Simulation summary

Compound, Symmetry, Theory, Energy of formation [eV/atom]
Mn2SeTe, P-6m2, PET-OMat-S (machine-learned potential), -0.22
Na3Ag2Cl5, C2/m, AM05, -1.31
Sc5AlN6, C2/m, PET-MAD-S 1.6+D3(BJ) (machine-learned potential), -2.14
Ga3As2Sb, P3m1, r²SCAN, -0.35